One impact of a neutral 35 eV Ar atom on bare Si(100)-p(2×2) surface with asymmetric dimers (incidence along the surface normal, lateral distance 1.79 Å to an Si atom at the top and 0.84 Å to an Si atom 1.4 Å below the top, slab temperature 0 K) was studied in PBEsol on r2SCAN geometries (remark: not checked against measurements; not converged with the k-mesh; one trajectory, not a mean), where its net energy change of the relaxed slab plus any departed species at rest, relative to the pristine slab and the free projectile equals 5.24 eV.
Within PBEsol on r2SCAN geometries, one impact of a neutral 50 eV Ar atom on initially bare monoclinic HfO2(-111), after adding 10.7 HF per nm² (normal incidence, impact line 1.26 Å from a H atom 0.3 Å below the top and 1.79 Å from a F atom 0.2 Å below the top, slab at 0 K) (remark: not checked against measurements; a longer run might end differently; one trajectory, not a mean) is found to have a net energy change of the relaxed slab plus any departed species at rest, relative to the pristine slab and the free projectile of 1.17 eV.